{"compound": "Al5P2As3", "space_group": "#44", "method": "mBEEF", "remark": "doubtful", "CBM effective mass [mₑ]": 0.34}
{"compound": "Cu2AgNi", "space_group": "#123", "method": "BLYP", "electronic DOS in a window of about ±0.4 eV centered on the Fermi energy [states/eV per atom]": 0.654}